Computed values

ordered AlP0.25As0.5Sb0.25 (Cm), (010)-oriented surface, 10.2 Å film by optB88-vdW => electron affinity (EA) 4.3 eV
ordered Cd0.5Zn0.5Se (P3m1) by PET-MAD-S 1.6 (machine-learned potential) => average volume per atom 26 Å^3/atom
NbW2Si6 (C2/m) by GGA-PBE => length of lattice vector a 12.18 Å, unit cell dimension b 4.592 Å, c-axis length 4.607 Å, volumetric mass density 8.268 g/cm^3, mean nearest-neighbour (NN) spacing 2.646 Å, conventional unit-cell parameter β 101.1 degrees
MoSeTe (Pmn21) by r²SCAN+D3(BJ) => length of lattice vector a 3.375 Å, unit cell dimension b 6.114 Å, c-axis length 13.95 Å, volumetric mass density 6.980 g/cm^3, mean nearest-neighbour (NN) spacing 2.602 Å, average layer spacing d_avg 6.975 Å
Fe2CoNi (I4/mmm) by GGA-PBE => calculated band-gap energy 0.0 eV
ZnCd2Hg3S3Te3 (Cm) by r2SCAN meta-GGA => average volume per atom 29 Å^3/atom
Cd2HgZn3Te6 (P3m1), neutral vacancy on the Cd sublattice (site 2 of 2), 36-atom cell by GGA-PBEsol (remark: doubtful) => net spin magnetization integrated over the cell 0.473 μB, largest local magnetic moment (spin contribution) 0.066 μB
LiMoC2 (R-3m), Bi replacing Mo, 1 in 7 by r2SCAN meta-GGA (remark: doubtful: the cells may differ in a second way, such as a distortion that only some of them made, so their differences needn't come from the stated change) => DOS near E_F (about ±0.4 eV) 0.479 states/eV per atom